DFT results

A surface O atom (bonded to H and Si, and to Hf of the adsorbate; level with the adsorbate-free surface's top heavy atom) beside the adsorbed product of the step O-Hf(NEt2)3* → O-Hf(NEt2)(NEtCHMe)* + HNEt2 (earlier: Hf(NEt2)4 binds at O-H and loses NEt2 as HNEt2) on silanol-terminated SiO2 (α-cristobalite, (101) face) with 4.9 single ≡Si–OH sites per nm² (surface coverage 0.61 nm⁻²) was studied in PBEsol ΔSCF on r2SCAN+rVV10 geometries (remark: its lab check passed, but had no case like this; the product may have lower forms), where its BE(O 1s) relative to E_vac of the surface prior to adsorption (single-line experimental calibration) equals 539.54 eV and its O 1s CLS relative to the substrate component equals 1.59 eV.
Within PBEsol ΔSCF on r2SCAN+rVV10 geometries, a surface O atom (bonded to 3 Al; accepting an H bond from O; 2.9 Å below the adsorbate-free surface's top heavy atom) beside reacted MeSO3H (split into CH3O3S (on Al) and H (on O)) on non-crystalline Al2O3 carrying 7.2 OH per nm² of surface (surface coverage 0.90 nm⁻²) (remark: its lab check passed, but had no case like this; one small patch, and a learned potential made the glass; the surface is metastable, as it has a lower form; other products may be lower) is found to have a BE(O 1s) relative to E_vac of the surface prior to adsorption (single-line experimental calibration) of 536.33 eV and an O 1s CLS relative to the substrate component of 0.29 eV.
Within PBEsol ΔSCF on r2SCAN+rVV10 geometries, a surface O atom (bonded to H and 3 Ti; donating an H bond to N; level with the adsorbate-free surface's top heavy atom) beside reacted N2O (split into N2 (with no bond to the surface) and O (on Ti)) on O-terminated TiN(111) (1 ML of O on the sites of the next N layer, with H on one third of the O atoms) (surface coverage 1.08 nm⁻²) (remark: its lab check passed, but had no case like this; an idealized termination; other products may be lower) is found to have an O 1s core-level binding energy (CLBE, Fermi-level reference, aligned to one measured peak) of 532.42 eV.
A surface O atom (bonded to 2 Hf, and to Si of the adsorbate; 0.2 Å above the adsorbate-free surface's top heavy atom) beside reacted Si2Cl6 (split into Cl4Si2 (on Hf and O) and 2 × Cl (on Hf)) on bare monoclinic HfO2(-111) (coverage 0.76 per nm²) was studied in PBEsol ΔSCF on r2SCAN+rVV10 geometries (remark: its lab check passed, but had no case like this; other products may be lower), where its BE(O 1s) relative to E_vac of the surface prior to adsorption (single-line experimental calibration) equals 536.92 eV and its O 1s CLS relative to the substrate component equals 1.27 eV.
Within r2SCAN ΔSCF on r2SCAN+rVV10 geometries, an O atom (bonded to H and C) of intact adsorbed tBuCOOH on Ru(0001) (clean surface) (surface coverage 0.99 nm⁻²) (remark: its lab check passed, but had no case like this) is found to have an O 1s core-level binding energy (CLBE, Fermi-level reference, aligned to one measured peak) of 533.17 eV.
Within PBEsol ΔSCF on r2SCAN+rVV10 geometries, an O atom (bonded to C, and to Al and Ru of the surface) of intact adsorbed hexafluoroacetylacetone (enol) on RuAl(110) (clean surface) (surface coverage 1.00 nm⁻²) (remark: its lab check passed, but had no case like this) is found to have an O 1s core-level binding energy (CLBE, Fermi-level reference, aligned to one measured peak) of 531.68 eV.
An O atom (bonded to C, and to Si of the surface; O-C 1.31 Å, O-surface Si 1.83 Å) of intact adsorbed Mo(CO)6 on bare Si(100), with buckled dimers (p(2×2)) (coverage 0.85 per nm²) was studied in r2SCAN ΔSCF on r2SCAN+rVV10 geometries (remark: its lab check passed, but had no case like this; at best metastable, as a reacted form is lower; less sure, as electrons probably drifted into a level that the hole pulls down), where its BE(O 1s) relative to E_vac of the surface prior to adsorption (single-line experimental calibration) equals 537.28 eV.
Within r2SCAN ΔSCF on r2SCAN+rVV10 geometries, an O atom (bonded to H and C, and to W of the surface; donating an H bond to O) of intact adsorbed hexafluoroacetylacetone (enol) on bare W(110) (coverage 0.88 per nm²) (remark: its lab check passed, but had no case like this) is found to have an O 1s core-level binding energy (CLBE, Fermi-level reference, aligned to one measured peak) of 532.81 eV.